DFT results

optB88-vdW predicts that Cs2TiBrCl5 (I4mm) has a hole effective mass m_h* harmonically averaged over directions of 1.236 m_0.